First-principles data

[HISS] O vacancy near the interface between amorphous Al2O3 and bixbyite In2O3(001), Al2O3 on top, 1.1 Å into the amorphous Al2O3 from interface 2, at a site bonded to 3 Al + 1 In (remark: one site in one model; one charge is only metastable; a nearby site is lower; a lower state of another sort isn't counted; not converged with the cell's size; a charge may be bound only by the small cell; a lower structure may be missing; the same calculation in HSE06 missed its lab check): +2/+1 transition level above the VBM of bixbyite In2O3 = 5.17 eV